{"formula": "InAlP₂", "sg": "P-4m2", "case": "erbium at the indium position", "xc": "DD-RSH-CAM", "d_NN(Er–P) at q = 0 [angstrom]": 2.64, "displacement of Er from the lattice site in charge state 0 [angstrom]": 0.02}